Computed values

[r²SCAN+rVV10] clean Si(001)-2×1 with rebonded SB steps, reaction SiH3Cl(g) → SiH2Cl* + H* (dissociative adsorption) at the two atoms of the upper terrace's last dimer (bare Si and bare Si), 4.73 nm² cell (remark: the steps were kept buckled, though a level form with spins is lower in some methods): TS distance between the two Si atoms that become bonded = 2.82 Å, transition-state interatomic distance of the H–Si bond made in the reaction = 1.66 Å, transition-state interatomic distance of the Si–H bond broken in the reaction = 1.62 Å, lower bound on ν_imag at the transition state = 61 cm⁻¹